ZnGaAlO4 (No. 74)
functional: DFT (PBEsol)
highest zone-centre vibration of the computed cell: 715.5 cm⁻¹

ordered KBr0.75Cl0.25 (No. 229)
functional: DFT (PBEsol)
highest zone-centre vibration of the computed cell: 128.3 cm⁻¹
energy of mixing from KCl and KBr in the Pm-3m structure: 6.537 meV/atom
hole mass (harmonic mean over directions): 1.023 m_e
shear modulus (Hill average): 10.08 GPa
Young's modulus (Hill average): 25.75 GPa
Poisson's ratio (Hill average): 0.277

NaLiCl2 (P4/mmm)
functional: rev-vdW-DF2
highest zone-centre vibration of the computed cell: 224.7 cm⁻¹

Cd2Zn2S3Se (No. 38)
functional: Stillinger-Weber (force field)
highest zone-centre vibration of the computed cell: 436.2 cm⁻¹
energy of mixing from Zn4S3Se and Cd4S3Se in the Amm2 structure: 16.74 meV/atom

Lu6TaNbO14 (C2/m)
functional: MACE-MPA-0 (machine-learned potential)
highest zone-centre vibration of the computed cell: 934.1 cm⁻¹

Mg8S3O5 (No. 5)
functional: MACE-MPA-0 (machine-learned potential)
highest zone-centre vibration of the computed cell: 460.1 cm⁻¹
energy of mixing from MgO and MgS in the P42/mnm structure: 160.0 meV/atom

SrHF (No. 216)
functional: PET-MAD-S 1.6 (machine-learned potential)
highest zone-centre vibration of the computed cell: 958.8 cm⁻¹
energy of mixing from SrF2 and SrH2 in the Fm-3m structure: 1.812 meV/atom

ZrHfGeSi3N8 (No. 6)
functional: DFT (PBEsol)
highest zone-centre vibration of the computed cell: 987.0 cm⁻¹

LiSbSeS (No. 6)
functional: PET-OMat-S (machine-learned potential)
highest zone-centre vibration of the computed cell: 343.5 cm⁻¹

GaTlSe2 (No. 140)
functional: r2SCAN meta-GGA
highest zone-centre vibration of the computed cell: 273.4 cm⁻¹

Cr3CuC (Pm-3m)
functional: DFT (PBEsol)
highest zone-centre vibration of the computed cell: 834.0 cm⁻¹

GaAlO3 (No. 161)
functional: DFT (PBEsol)
highest zone-centre vibration of the computed cell: 701.8 cm⁻¹
energy of mixing from Al2O3 and Ga2O3 in the R-3c structure: 4.057 meV/atom

GaSb
functional: PET-OMat-S (machine-learned potential)
highest zone-centre vibration of the computed cell: 211.8 cm⁻¹

WMo2O9 (No. 164)
functional: DFT (PBEsol)
highest zone-centre vibration of the computed cell: 1010 cm⁻¹

Ba4ZnCd3O4Se4 (Pm)
functional: MACE-MPA-0 (machine-learned potential)
highest zone-centre vibration of the computed cell: 447.5 cm⁻¹

AlGaInYN4 (No. 8)
functional: r2SCAN meta-GGA
highest zone-centre vibration of the computed cell: 734.1 cm⁻¹
energy of mixing from In2GaAlN4 and Y2GaAlN4 in the Cm structure: 5.458 meV/atom

KNa2Nb3O9 (P3m1)
functional: MACE-MPA-0 (machine-learned potential)
highest zone-centre vibration of the computed cell: 884.8 cm⁻¹
energy of mixing from KNbO3 and NaNbO3 in the R3m structure: 2.130 meV/atom

CsRbCl2 (P4/mmm)
functional: vdW-DF-cx
highest zone-centre vibration of the computed cell: 151.8 cm⁻¹
energy of mixing from RbCl and CsCl in the Pm-3m structure: 10.17 meV/atom

Zr4Se5S3 (P1)
functional: GFN1-xTB (tight binding)
highest zone-centre vibration of the computed cell: 310.0 cm⁻¹
energy of mixing from ZrS2 and ZrSe2 in the P21/c structure: -17.68 meV/atom

ordered Cs0.5Rb0.5H (No. 123)
functional: DFT (PBEsol)
highest zone-centre vibration of the computed cell: 569.4 cm⁻¹
energy of mixing from CsH and RbH in the Fm-3m structure: 11.35 meV/atom

ordered Hf0.5Zr0.5Se3, sheet
functional: DFT (PBE)
highest zone-centre vibration of the computed cell: 290.7 cm⁻¹
energy of mixing from ZrSe3 and HfSe3 as such sheets: 0.395 meV/atom

SnC2Si2 (Cm)
functional: MACE-MPA-0 (machine-learned potential)
highest zone-centre vibration of the computed cell: 829.1 cm⁻¹

ordered InAs0.25Sb0.75 (No. 38)
functional: PET-OMAD-S (machine-learned potential)
highest zone-centre vibration of the computed cell: 194.7 cm⁻¹

Ta2YLaO8 (No. 8)
functional: SevenNet-0 (machine-learned potential)
highest zone-centre vibration of the computed cell: 805.6 cm⁻¹
energy of mixing from LaTaO4 and YTaO4 in the C2/m structure: 10.37 meV/atom